formula, method, remark, ΔE_sub of Fe relative to the most stable Fe state there [eV], "energy of substitutional Fe paired with an Cu-site vacancy, relative to the lowest-energy Fe state there [eV]", energy of interstitial or interstitialcy Fe above the most favourable Fe configuration there [eV]
grain boundary diffusion of Fe along the Σ5 (310)[001] symmetric tilt grain boundary in fcc Cu, PBEsol, the same calculation in r2SCAN missed its lab check, 0.00, 0.74, 0.32